Simulation summary

crystal & space group & case & functional & valence band maximum below the vacuum level [eV] \\
\hline
Cd$_2$ZnTe$_3$(11$\bar{2}$0) surface & P3m1 & 6.7 Å thick & PW91 & 5.24 \\
ordered Cs$_{0.5}$Rb$_{0.5}$O(100) surface & Imm2 & 8.4 Å thick & DFT-PBE & 1.89 \\
Ga$_2$NAs(100) surface & Pmn2$_1$ & 5.4 Å thick & DFT-PBEsol & 5.24 \\
matlockite-type BaFCl(100) surface & - & 8.9 Å thick & HSE06@PBE & 7.42 \\